With LAK on r²SCAN geometries, we obtain for an O atom (bonded to 2 In and 1 Ga; to 1 In, 1 Ga and 1 Zn without the defect; 3.06 Å from the defect) at an O vacancy holding two H (charge +2; as one H on metal and a hydroxyl; the missing O was bonded to 2 In and 1 Zn; nearest metals In at 2.1 Å, Zn at 2.1 Å, In at 2.2 Å, Ga at 2.9 Å and Zn at 3.4 Å) in amorphous InGaZnO4 generated with a cooling rate of 3 K/ps (remark: such values missed their lab check; a learned potential made the glass) a ¹⁷O quadrupole coupling C_Q (eQV_zz/h) of 5.11 MHz.